DFT results

Zn5Se3Te2 (R3m)
functional: DFT-HSE06
computed band gap: 1.47 eV

As2InP2Tl3 (C2, No. 5)
functional: r2SCAN-L
computed band gap: 0.00 eV

Cl6SiTl2 (Fm-3m, No. 225)
functional: PET-OMat-S (machine-learned potential)
bulk modulus: 14 GPa

HfAlS (P4/nmm), on the lattice of HfGaS
functional: DFT-r2SCAN
resistivity times mean free path, ρλ (along c): 84.89 10⁻¹⁶ Ω m²

RhB (P-6m2)
functional: DFT-PBEsol
resistivity from phonons at 300 K (in the basal plane): 37.87 μΩ cm
resistivity from phonons at 300 K (along c): 78.36 μΩ cm
electron-phonon coupling constant λ: 0.489
electrons' mean free path at 300 K: 4.911 nm

Cu2GaZr (Fm-3m, No. 225)
functional: DFT-r2SCAN
lattice constant a: 6.180 Å
density: 8.105 g/cm³
mean distance to the nearest neighbour: 2.676 Å
shortest distance from Zr to its first shell of neighbours: 2.676 Å
longest distance from Zr to its first shell of neighbours: 2.676 Å

C3Si2 (I-4m2, No. 119)
functional: DFT-r2SCAN
volume: 9.4 Å³ per atom

MoTa5 (P4/mmm, No. 123)
functional: DFT-r2SCAN
remark: without LO-TO splitting
highest zone-center phonon: 208 cm⁻¹

Ca2CdI6 (P-31m, No. 162)
functional: HSE06+D3
volume: 40.7 Å³ per atom

zinc monosulfide (R-3m, No. 166)
functional: r2SCAN+D3(BJ)
highest zone-centre vibration of the computed cell: 370.1 cm⁻¹

ordered Ta0.5Nb0.5SiC2 (P3m1, No. 156), -4.5% biaxial (10-10) strain at constant perpendicular cell length
functional: DFT-PBEsol
energy relative to the unstrained cell: 84.53 meV/atom
mean in-plane stress, positive in tension: -27.18 GPa

tungsten dinitride (P-6m2, No. 187), ε_biax = -1.2% in the (10-10) plane
functional: DFT-PBEsol
static dielectric constant: 13.4